Within HSE06 hybrid DFT, the H interstitial neighboring the H interstitial in 4H-SiC (energetically preferred configuration in each charge state) (remark: the pair may not be bound; not checked against measurements) is found to have a defect level E(+2/0) − E_v, hydrostatic strain with ΔV/V₀ = -1.5% of 0.766 eV, a defect level E(+2/0) − E_v, hydrostatic strain with ΔV/V₀ = +1.5% of 0.806 eV, a thermodynamic transition level ε(+2/0) relative to the valence band maximum under -2% biaxial strain in the (001) plane of 0.657 eV, a thermodynamic transition level ε(+2/0) relative to the valence band maximum under +2% biaxial strain in the (001) plane of 0.730 eV, a thermodynamic transition level (+2/0) relative to the valence band maximum, uniaxial stress along [100] giving -1% strain, energetically preferred orientation of 0.710 eV and a thermodynamic transition level (+2/0) relative to the valence band maximum, uniaxial stress along [100] giving +1% strain, energetically preferred orientation of 0.761 eV. Within HSE06 hybrid DFT, As on N's site in wurtzite AlN (P63mc) (in its lowest form at each charge) (remark: not checked against measurements) is found to have a defect level E(+1/0) − E_v, hydrostatic strain with ΔV/V₀ = -1.5% of 1.291 eV, a defect level E(+1/0) − E_v, hydrostatic strain with ΔV/V₀ = +1.5% of 1.241 eV, a thermodynamic transition level ε(+1/0) relative to the valence band maximum under -2% biaxial strain in the (001) plane of 1.268 eV, a thermodynamic transition level ε(+1/0) relative to the valence band maximum under +2% biaxial strain in the (001) plane of 1.223 eV, a thermodynamic transition level (+1/0) relative to the valence band maximum, uniaxial stress along [100] giving -1% strain, energetically preferred orientation of 1.273 eV and a thermodynamic transition level (+1/0) relative to the valence band maximum, uniaxial stress along [100] giving +1% strain, energetically preferred orientation of 1.258 eV. Within HSE06 hybrid DFT, an oxygen divacancy in monoclinic HfO2 (P21/c) (energetically preferred configuration in each charge state) (remark: the pair may not be bound; the supercell may bias an open shell's anisotropy; not checked against measurements) is found to have a defect level E(+2/+1) − E_v, hydrostatic strain with ΔV/V₀ = -1.5% of 3.593 eV, a defect level E(+2/+1) − E_v, hydrostatic strain with ΔV/V₀ = +1.5% of 3.685 eV, a thermodynamic transition level ε(+2/+1) relative to the valence band maximum under -2% biaxial strain in the (001) plane of 3.647 eV, a thermodynamic transition level ε(+2/+1) relative to the valence band maximum under +2% biaxial strain in the (001) plane of 3.682 eV, a thermodynamic transition level ε(+2/+1) relative to the valence band maximum, uniaxial stress along [100] giving -1% strain of 3.638 eV and a thermodynamic transition level ε(+2/+1) relative to the valence band maximum, uniaxial stress along [100] giving +1% strain of 3.626 eV. Within HSE06 hybrid DFT, Li on Zn's site next to interstitial H in InGaZnO4 (P2/m) (with its cations ordered, in its lowest form at each charge) (remark: the supercell may bias an open shell's anisotropy; not checked against measurements) is found to have a defect level E(+1/0) − E_v, hydrostatic strain with ΔV/V₀ = -1.5% of 0.134 eV, a defect level E(+1/0) − E_v, hydrostatic strain with ΔV/V₀ = +1.5% of 0.239 eV, a thermodynamic transition level ε(+1/0) relative to the valence band maximum under -2% biaxial strain in the (001) plane of 0.234 eV, a thermodynamic transition level ε(+1/0) relative to the valence band maximum under +2% biaxial strain in the (001) plane of 0.125 eV, a thermodynamic transition level ε(+1/0) relative to the valence band maximum, uniaxial stress along [100] giving -1% strain of 0.196 eV and a thermodynamic transition level ε(+1/0) relative to the valence band maximum, uniaxial stress along [100] giving +1% strain of 0.177 eV. B on Si's site next to Si on N's site in beta-Si3N4 (P63/m) (in its lowest form at each charge) was studied in HSE06 hybrid DFT (remark: the supercell may bias an open shell's anisotropy; not checked against measurements), where its defect level E(+2/+1) − E_v, hydrostatic strain with ΔV/V₀ = -1.5% equals 1.564 eV, its defect level E(+2/+1) − E_v, hydrostatic strain with ΔV/V₀ = +1.5% equals 1.487 eV, its thermodynamic transition level ε(+2/+1) relative to the valence band maximum under -2% biaxial strain in the (001) plane equals 1.731 eV, its thermodynamic transition level ε(+2/+1) relative to the valence band maximum under +2% biaxial strain in the (001) plane equals 1.343 eV, its thermodynamic transition level (+2/+1) relative to the valence band maximum, uniaxial stress along [100] giving -1% strain, energetically preferred orientation equals 1.657 eV and its thermodynamic transition level (+2/+1) relative to the valence band maximum, uniaxial stress along [100] giving +1% strain, energetically preferred orientation equals 1.552 eV. Within HSE06 hybrid DFT, As on Si's site next to interstitial C in diamond cubic Si (Fd-3m) (in its lowest form at each charge) is found to have a defect level E(+1/0) − E_v, hydrostatic strain with ΔV/V₀ = -1.5% of 0.666 eV, a defect level E(+1/0) − E_v, hydrostatic strain with ΔV/V₀ = +1.5% of 0.692 eV, a defect level (+1/0) above E_v with -2% biaxial strain in the (001) plane, in the energetically preferred orientation of 0.574 eV, a defect level (+1/0) above E_v with +2% biaxial strain in the (001) plane, in the energetically preferred orientation of 0.605 eV, a thermodynamic transition level (+1/0) relative to the valence band maximum, uniaxial stress along [110] giving -1% strain, energetically preferred orientation of 0.613 eV and a thermodynamic transition level (+1/0) relative to the valence band maximum, uniaxial stress along [110] giving +1% strain, energetically preferred orientation of 0.646 eV. A B atom occupying a Mg lattice site neighboring a missing O atom in magnesium oxide MgO (energetically preferred configuration in each charge state) was studied in HSE06 hybrid DFT (remark: the supercell may bias an open shell's anisotropy; not checked against measurements), where its defect level E(+2/+1) − E_v, hydrostatic strain with ΔV/V₀ = -1.5% equals 3.821 eV, its defect level E(+2/+1) − E_v, hydrostatic strain with ΔV/V₀ = +1.5% equals 3.897 eV, its defect level (+2/+1) above E_v with -2% biaxial strain in the (001) plane, in the energetically preferred orientation equals 3.768 eV, its defect level (+2/+1) above E_v with +2% biaxial strain in the (001) plane, in the energetically preferred orientation equals 3.960 eV, its thermodynamic transition level (+2/+1) relative to the valence band maximum, uniaxial stress along [110] giving -1% strain, energetically preferred orientation equals 3.806 eV and its thermodynamic transition level (+2/+1) relative to the valence band maximum, uniaxial stress along [110] giving +1% strain, energetically preferred orientation equals 3.840 eV. A W atom occupying a Hf lattice site in ordered Hf0.5Zr0.5O2 (Pc) (ordered alloy, lowest-energy configuration for each charge state) was studied in HSE06 hybrid DFT (remark: the supercell may bias an open shell's anisotropy; not checked against measurements), where its defect level E(+2/+1) − E_v, hydrostatic strain with ΔV/V₀ = -1.5% equals 3.055 eV, its defect level E(+2/+1) − E_v, hydrostatic strain with ΔV/V₀ = +1.5% equals 3.093 eV, its thermodynamic transition level ε(+2/+1) relative to the valence band maximum under -2% biaxial strain in the (001) plane equals 3.021 eV, its thermodynamic transition level ε(+2/+1) relative to the valence band maximum, uniaxial stress along [100] giving -1% strain equals 3.019 eV and its thermodynamic transition level ε(+2/+1) relative to the valence band maximum, uniaxial stress along [100] giving +1% strain equals 3.119 eV. A N-on-Ga antisite in gallium nitride GaN (energetically preferred configuration in each charge state) was studied in HSE06 hybrid DFT (remark: not checked against measurements), where its defect level E(+1/0) − E_v, hydrostatic strain with ΔV/V₀ = -1.5% equals 1.867 eV, its defect level E(+1/0) − E_v, hydrostatic strain with ΔV/V₀ = +1.5% equals 1.827 eV, its thermodynamic transition level ε(+1/0) relative to the valence band maximum under -2% biaxial strain in the (001) plane equals 1.715 eV, its thermodynamic transition level (+1/0) relative to the valence band maximum, uniaxial stress along [100] giving -1% strain, energetically preferred orientation equals 1.787 eV and its thermodynamic transition level (+1/0) relative to the valence band maximum, uniaxial stress along [100] giving +1% strain, energetically preferred orientation equals 1.820 eV. A Si atom occupying an Al lattice site neighboring the H interstitial in aluminum arsenide AlAs (energetically preferred configuration in each charge state) was studied in HSE06 hybrid DFT (remark: the pair may not be bound; not checked against measurements), where its defect level E(+2/0) − E_v, hydrostatic strain with ΔV/V₀ = -1.5% equals 0.494 eV, its defect level E(+2/0) − E_v, hydrostatic strain with ΔV/V₀ = +1.5% equals 0.563 eV, its defect level (+2/0) above E_v with -2% biaxial strain in the (001) plane, in the energetically preferred orientation equals 0.421 eV, its defect level (+2/0) above E_v with +2% biaxial strain in the (001) plane, in the energetically preferred orientation equals 0.469 eV, its thermodynamic transition level (+2/0) relative to the valence band maximum, uniaxial stress along [110] giving -1% strain, energetically preferred orientation equals 0.462 eV and its thermodynamic transition level (+2/0) relative to the valence band maximum, uniaxial stress along [110] giving +1% strain, energetically preferred orientation equals 0.522 eV. A Co atom occupying a Zn lattice site in zinc oxide ZnO (energetically preferred configuration in each charge state) was studied in HSE06 hybrid DFT (remark: not checked against measurements), where its defect level E(+1/0) − E_v, hydrostatic strain with ΔV/V₀ = -1.5% equals 1.086 eV, its defect level E(+1/0) − E_v, hydrostatic strain with ΔV/V₀ = +1.5% equals 1.105 eV, its thermodynamic transition level ε(+1/0) relative to the valence band maximum under -2% biaxial strain in the (001) plane equals 1.053 eV, its thermodynamic transition level ε(+1/0) relative to the valence band maximum under +2% biaxial strain in the (001) plane equals 1.143 eV, its thermodynamic transition level (+1/0) relative to the valence band maximum, uniaxial stress along [100] giving -1% strain, energetically preferred orientation equals 1.078 eV and its thermodynamic transition level (+1/0) relative to the valence band maximum, uniaxial stress along [100] giving +1% strain, energetically preferred orientation equals 1.089 eV. Within HSE06 hybrid DFT, an As atom occupying an O lattice site in alpha-Al2O3 (energetically preferred configuration in each charge state) (remark: the supercell may bias an open shell's anisotropy; not checked against measurements) is found to have a defect level E(+1/0) − E_v, hydrostatic strain with ΔV/V₀ = -1.5% of 3.842 eV, a defect level E(+1/0) − E_v, hydrostatic strain with ΔV/V₀ = +1.5% of 3.832 eV, a thermodynamic transition level ε(+1/0) relative to the valence band maximum under -2% biaxial strain in the (001) plane of 3.650 eV, a thermodynamic transition level ε(+1/0) relative to the valence band maximum under +2% biaxial strain in the (001) plane of 3.767 eV, a thermodynamic transition level (+1/0) relative to the valence band maximum, uniaxial stress along [100] giving -1% strain, energetically preferred orientation of 3.885 eV and a thermodynamic transition level (+1/0) relative to the valence band maximum, uniaxial stress along [100] giving +1% strain, energetically preferred orientation of 3.848 eV. A F atom occupying an O lattice site neighboring a missing O atom in monoclinic ZrO2 (P21/c) (energetically preferred configuration in each charge state) was studied in HSE06 hybrid DFT (remark: the supercell may bias an open shell's anisotropy; not checked against measurements), where its defect level E(0/-1) − E_v, hydrostatic strain with ΔV/V₀ = -1.5% equals 5.122 eV, its defect level E(0/-1) − E_v, hydrostatic strain with ΔV/V₀ = +1.5% equals 5.083 eV, its thermodynamic transition level ε(0/-1) relative to the valence band maximum under -2% biaxial strain in the (001) plane equals 5.304 eV, its thermodynamic transition level ε(0/-1) relative to the valence band maximum under +2% biaxial strain in the (001) plane equals 4.963 eV, its thermodynamic transition level ε(0/-1) relative to the valence band maximum, uniaxial stress along [100] giving -1% strain equals 5.136 eV and its thermodynamic transition level ε(0/-1) relative to the valence band maximum, uniaxial stress along [100] giving +1% strain equals 5.050 eV. A Cl atom occupying an O lattice site in cubic Y2O3 (energetically preferred configuration in each charge state) was studied in HSE06 hybrid DFT (remark: the supercell may bias an open shell's anisotropy; not checked against measurements), where its defect level E(+1/0) − E_v, hydrostatic strain with ΔV/V₀ = -1.5% equals 4.937 eV, its defect level E(+1/0) − E_v, hydrostatic strain with ΔV/V₀ = +1.5% equals 4.875 eV, its defect level (+1/0) above E_v with -2% biaxial strain in the (001) plane, in the energetically preferred orientation equals 4.919 eV, its defect level (+1/0) above E_v with +2% biaxial strain in the (001) plane, in the energetically preferred orientation equals 4.807 eV, its thermodynamic transition level (+1/0) relative to the valence band maximum, uniaxial stress along [110] giving -1% strain, energetically preferred orientation equals 4.921 eV and its thermodynamic transition level (+1/0) relative to the valence band maximum, uniaxial stress along [110] giving +1% strain, energetically preferred orientation equals 4.887 eV. Within HSE06 hybrid DFT, a F atom occupying an O lattice site neighboring a missing O atom in low quartz (SiO2) (energetically preferred configuration in each charge state) (remark: the supercell may bias an open shell's anisotropy; not checked against measurements) is found to have a defect level E(+1/0) − E_v, hydrostatic strain with ΔV/V₀ = -1.5% of 4.968 eV, a defect level E(+1/0) − E_v, hydrostatic strain with ΔV/V₀ = +1.5% of 4.874 eV, a thermodynamic transition level ε(+1/0) relative to the valence band maximum under -2% biaxial strain in the (001) plane of 5.052 eV, a thermodynamic transition level ε(+1/0) relative to the valence band maximum under +2% biaxial strain in the (001) plane of 4.776 eV, a thermodynamic transition level (+1/0) relative to the valence band maximum, uniaxial stress along [100] giving -1% strain, energetically preferred orientation of 4.954 eV and a thermodynamic transition level (+1/0) relative to the valence band maximum, uniaxial stress along [100] giving +1% strain, energetically preferred orientation of 4.887 eV. Within HSE06 hybrid DFT, a F atom occupying an O lattice site neighboring the H interstitial in α-BeO (energetically preferred configuration in each charge state) (remark: not checked against measurements) is found to have a defect level E(0/-2) − E_v, hydrostatic strain with ΔV/V₀ = -1.5% of 8.623 eV, a defect level E(0/-2) − E_v, hydrostatic strain with ΔV/V₀ = +1.5% of 8.465 eV, a thermodynamic transition level ε(0/-2) relative to the valence band maximum under -2% biaxial strain in the (001) plane of 8.514 eV, a thermodynamic transition level ε(0/-2) relative to the valence band maximum under +2% biaxial strain in the (001) plane of 8.432 eV, a thermodynamic transition level (0/-2) relative to the valence band maximum, uniaxial stress along [100] giving -1% strain, energetically preferred orientation of 8.563 eV and a thermodynamic transition level (0/-2) relative to the valence band maximum, uniaxial stress along [100] giving +1% strain, energetically preferred orientation of 8.534 eV. Within HSE06 hybrid DFT, an Al atom occupying a Sn lattice site in rutile SnO2 (P42/mnm) (energetically preferred configuration in each charge state) (remark: the supercell may bias an open shell's anisotropy; not checked against measurements) is found to have a defect level E(0/-1) − E_v, hydrostatic strain with ΔV/V₀ = -1.5% of 0.742 eV, a defect level E(0/-1) − E_v, hydrostatic strain with ΔV/V₀ = +1.5% of 0.765 eV, a thermodynamic transition level ε(0/-1) relative to the valence band maximum under -2% biaxial strain in the (001) plane of 0.756 eV, a thermodynamic transition level ε(0/-1) relative to the valence band maximum under +2% biaxial strain in the (001) plane of 0.760 eV, a thermodynamic transition level (0/-1) relative to the valence band maximum, uniaxial stress along [100] giving -1% strain, energetically preferred orientation of 0.756 eV and a thermodynamic transition level (0/-1) relative to the valence band maximum, uniaxial stress along [100] giving +1% strain, energetically preferred orientation of 0.756 eV. Within HSE06 hybrid DFT, a substitutional As atom neighboring the H interstitial in cubic diamond (C) (energetically preferred configuration in each charge state) (remark: the pair may not be bound) is found to have a defect level E(+1/0) − E_v, hydrostatic strain with ΔV/V₀ = -1.5% of 2.337 eV, a defect level E(+1/0) − E_v, hydrostatic strain with ΔV/V₀ = +1.5% of 2.497 eV, a defect level (+1/0) above E_v with -2% biaxial strain in the (001) plane, in the energetically preferred orientation of 2.243 eV, a defect level (+1/0) above E_v with +2% biaxial strain in the (001) plane, in the energetically preferred orientation of 2.419 eV, a thermodynamic transition level (+1/0) relative to the valence band maximum, uniaxial stress along [110] giving -1% strain, energetically preferred orientation of 2.364 eV and a thermodynamic transition level (+1/0) relative to the valence band maximum, uniaxial stress along [110] giving +1% strain, energetically preferred orientation of 2.479 eV. Pt on Ga's site in β-Ga2O3 (C2/m) (in its lowest form at each charge) was studied in HSE06 hybrid DFT (remark: the supercell may bias an open shell's anisotropy; not checked against measurements), where its defect level E(0/-1) − E_v, hydrostatic strain with ΔV/V₀ = -1.5% equals 4.138 eV, its defect level E(0/-1) − E_v, hydrostatic strain with ΔV/V₀ = +1.5% equals 4.030 eV, its thermodynamic transition level ε(0/-1) relative to the valence band maximum under -2% biaxial strain in the (001) plane equals 4.165 eV, its thermodynamic transition level ε(0/-1) relative to the valence band maximum under +2% biaxial strain in the (001) plane equals 3.856 eV, its thermodynamic transition level ε(0/-1) relative to the valence band maximum, uniaxial stress along [100] giving -1% strain equals 4.077 eV and its thermodynamic transition level ε(0/-1) relative to the valence band maximum, uniaxial stress along [100] giving +1% strain equals 4.087 eV. Within HSE06 hybrid DFT, a B atom occupying a Si lattice site neighboring the H interstitial in hafnon (HfSiO4) (energetically preferred configuration in each charge state) (remark: the supercell may bias an open shell's anisotropy; not checked against measurements) is found to have a defect level E(+1/0) − E_v, hydrostatic strain with ΔV/V₀ = -1.5% of 0.628 eV, a defect level E(+1/0) − E_v, hydrostatic strain with ΔV/V₀ = +1.5% of 0.587 eV, a thermodynamic transition level ε(+1/0) relative to the valence band maximum under -2% biaxial strain in the (001) plane of 0.613 eV, a thermodynamic transition level ε(+1/0) relative to the valence band maximum under +2% biaxial strain in the (001) plane of 0.598 eV, a thermodynamic transition level (+1/0) relative to the valence band maximum, uniaxial stress along [100] giving -1% strain, energetically preferred orientation of 0.637 eV and a thermodynamic transition level (+1/0) relative to the valence band maximum, uniaxial stress along [100] giving +1% strain, energetically preferred orientation of 0.635 eV.